| formula | space group | case | theory | substitutional energy [eV] |
|---|---|---|---|---|
| Hf2N2S | P63/mmc | F substituting for S, 1 in 6 | SevenNet-l3i5 (machine-learned potential) | -1.38 |